Simulation summary

HISS run on B2 MnNi finished: bulk modulus B = 137 GPa
PET-OMat-S (machine-learned potential) run on RuVTa2 (P4/mmm, tetragonal) finished: bulk modulus B = 222 GPa
SevenNet-0 (machine-learned potential) run on TiHfO (P2/m, monoclinic), 1/1 SL finished: bulk modulus B = 224 GPa
DFT (PBEsol) run on Ga3Al3Pt2Co4 (Pmmm, orthorhombic), 1/1 SL finished: bulk modulus B = 200 GPa
PET-MAD-S 1.6 (machine-learned potential) run on ScAgS2 (I-42d, tetragonal) finished: bulk modulus B = 56 GPa
DFT (PBEsol) run on Cu2NaKSe2 (P-3m1, trigonal) finished: bulk modulus B = 42 GPa
PET-OMat-S+D3(BJ) (machine-learned potential) run on Al2Tl2P2SbAs (Pmm2, orthorhombic), 1/1 SL finished: bulk modulus B = 57 GPa
DFT (PBEsol) run on Ag2Zn2FeHf (P-4m2, tetragonal), 2/2 SL finished: bulk modulus B = 129 GPa
DFT (PBEsol) run on Pt6CoFe (R-3m, rhombohedral), 2/2 SL finished: bulk modulus B = 259 GPa
MACE-MPA-0 (machine-learned potential) run on Co4Mn2SiGe (P4/mmm, tetragonal), 1/1 SL finished: bulk modulus B = 194 GPa
r2SCAN meta-GGA run on ZrTiSi (P4/nmm), 1 + 1 superlattice finished: bulk modulus B = 117 GPa
DFT (PBEsol) run on SnAlPd2 (Pmc2_1, orthorhombic), 1/1 SL finished: bulk modulus B = 128 GPa
PET-OMat-S (machine-learned potential) run on Fe7Hf2 (C2/m, monoclinic) finished: bulk modulus B = 147 GPa
DFT (PBEsol) run on SnAlTi6 (P-6m2, hexagonal), 1/1 SL finished: bulk modulus B = 124 GPa
PET-OMat-S (machine-learned potential) run on Ag3Cu3Pt2 (R-3m, rhombohedral), 1/1 SL finished: bulk modulus B = 139 GPa
PET-OMAD-S (machine-learned potential) run on MgYCuP2 (P3m1) finished: bulk modulus B = 80 GPa
PET-MAD-S 1.6 (machine-learned potential) run on Ga2InAsPSb (Pmn2_1, orthorhombic), 2/2 SL finished: bulk modulus B = 58 GPa
PET-OMat-S+D3(BJ) (machine-learned potential) run on TiBrClI2 (Cmmm, orthorhombic), 1/1 SL finished: bulk modulus B = 16 GPa
DFT (PBEsol) run on PdNiCaGeSi (Pma2, orthorhombic), 2/2 SL finished: bulk modulus B = 112 GPa
DFT (PBEsol) run on LaScAl2O6 (P4/mmm), 1 + 1 superlattice finished: bulk modulus B = 212 GPa
DFT-LDA run on TaFe2Ni2Zn (P-4m2), 2 + 2 superlattice (remark: doubtful) finished: bulk modulus B = 252 GPa
r2SCAN meta-GGA run on Ga2CoMgBa (P4/mmm, tetragonal) finished: bulk modulus B = 62 GPa
PBEsol+D3 run on ZnMg3Se4 (P-43m, cubic) finished: bulk modulus B = 56 GPa
SevenNet-0+D3(BJ) (machine-learned potential) run on BaGaBi (P3m1) (remark: doubtful: it relaxed to a cell whose proportions differ from the given one's by over 8%) finished: bulk modulus B = 32 GPa
EAM (force field) run on Pd4Ni3Mo (P-4m2, tetragonal) finished: bulk modulus B = 156 GPa
DFT (PBEsol) run on VNbC2 (P4/mmm, tetragonal), 1/1 SL finished: bulk modulus B = 316 GPa
PET-OMAD-S (machine-learned potential) run on LaScPd2InGa (P2/c), 2 + 2 superlattice finished: bulk modulus B = 83 GPa
MACE-MPA-0 (machine-learned potential) run on Ir6TiZr (Fm-3m, cubic), 1/1 SL finished: bulk modulus B = 289 GPa
PET-OMat-S (machine-learned potential) run on Pb3Fe2Mn4Ge3 (Pmma, orthorhombic), 2/2 SL finished: bulk modulus B = 101 GPa
MEAM (force field) run on Mn2CoNi (Cmmm) finished: bulk modulus B = 167 GPa
PET-OMAD-S (machine-learned potential) run on ScRbSeS (Pc, monoclinic), 2/2 SL finished: bulk modulus B = 44 GPa
SevenNet-0 (machine-learned potential) run on BiYO3 (P3m1, trigonal), 1/1 SL finished: bulk modulus B = 109 GPa